Computed values

compound & system & theory & remark & result \\
\hline
amorphous HfO2 with 6.7 OH per nm² & reaction O-[C2H6ClSi]* + HfCl4 → O-HfCl3* + [C2H6ClSi]Cl at a full inhibitor layer of dichlorodimethylsilane (bound by SiMe2Cl2 + H* → SiC2H6Cl* + HCl; 3.3 per nm²), 1.19 nm² cell, gas at 10 Pa & transition-state theory on optB88-vdW//r2SCAN+rVV10 & not checked against measurements; from a constrained structure, not a true saddle; one patch of a glass that a learned potential made; with estimated vibrations & log10 of the rate constant from the adsorbed state in s⁻¹ at 250 °C -9.8 \\
amorphous SiO$_2$ with 4.1×10¹⁴ OH/cm² & tetrakis(dimethylamido)hafnium adsorbed on a full inhibitor layer of (dimethylamino)dimethyl(octyl)silane (bound by SiMe2(nOct)(NMe2) + H* → SiC10H23* + C2H7N; 2.8 per nm²), 1.45 nm² cell & rev-vdW-DF2//r2SCAN+rVV10 & not checked against measurements; one patch of a glass that a learned potential made; the slab has a lower form & energy change on adsorption of the intact molecule (negative if bound) -0.88 eV \\
pristine Cu(111) & (2,4-dimethylpentadienyl)(ethylcyclopentadienyl)ruthenium adsorbed on a full inhibitor layer of butanethiol (bound by BuSH → C4H9S* + ½ H2; 6.1 per nm²), 1.48 nm² cell, gas at 10 Pa & transition-state theory on r2SCAN+rVV10 & not checked against measurements; with estimated vibrations & common logarithm of the fraction of sites occupied by the intact molecule at equilibrium at 250 °C, disregarding reactions -11.8 \\
pristine W(110) & HfCl4 adsorbed on a full inhibitor layer of octylphosphonic acid (bound by OctPO3H2 → PC8H18O3* + ½ H2; 5.4 per nm²), 1.48 nm² cell & transition-state theory on optB88-vdW//r2SCAN+rVV10 & not checked against measurements; with estimated vibrations & log10 of the first-order rate constant for molecular desorption in s⁻¹ at 150 °C 10.0; log10 of the first-order rate constant for molecular desorption in s⁻¹ at 250 °C 11.3; log10 of the first-order rate constant for molecular desorption in s⁻¹ at 350 °C 12.1 \\
clean TiN(100) & RuO4 adsorbed on a full inhibitor layer of 1-octanethiol (bound by OctSH → C8H17S* + ½ H2; 5.6 per nm²), less one molecule per cell,, 1.78 nm² cell, gas at 10 Pa & transition-state theory on rev-vdW-DF2//r2SCAN+rVV10 & not checked against measurements; the reference layer relaxed to a lower form; with estimated vibrations & common logarithm of the fraction of sites occupied by the intact molecule at equilibrium at 250 °C, disregarding reactions 0.0 \\
pristine Ru(0001) & reaction HfCl4 → HfCl3* + Cl* at a full inhibitor layer of butyltrihydroxysilane (bound by Si(nBu)(OH)3 → SiC4H11O3* + ½ H2; 5.1 per nm²), less one molecule per cell,, 1.57 nm² cell & r2SCAN+rVV10 & the reference layer relaxed to a lower form & d$_{TS}$(Hf–Cl), reacting atoms 3.67 Å; d$_{TS}$(Hf–Ru), reacting atoms 4.56 Å; d$_{TS}$(Cl–Ru), reacting atoms 4.15 Å \\
pristine Pt(111) & reaction Ru(tmm)(CO)3 → C7H5O3Ru* + H* (by C-H scission; Ru(tmm)(CO)3 = tricarbonyl(trimethylenemethane)ruthenium) at a full inhibitor layer of butanal (bound by butanal → C4H7O* + ½ H2; 5.4 per nm²), 1.67 nm² cell & r2SCAN+rVV10 & an unconfirmed saddle; the inhibitors move aside, over an unknown barrier; the reference layer relaxed to a lower form & partial charge of the reacting C atom at the transition state from Bader analysis -0.19 e; partial charge of the reacting H atom at the transition state from Bader analysis 0.11 e \\
amorphous Al2O3 with 7.2 OH per nm² & reaction O-H* + MoCl5 → O-MoCl4* + HCl at a full inhibitor layer of FC6H4NH2 (bound by FC6H4NH2 + OH* → C6H5NF* + H2O; 3.6 per nm²), 1.11 nm² cell & rev-vdW-DF2//r2SCAN+rVV10 & not checked against measurements; from a constrained structure, not a true saddle; one patch of a glass that a learned potential made; the adsorbed precursor is ionized, so this holds only at about one per cell; the slab has a lower form & E$_a$ from the adsorbed state 1.57 eV \\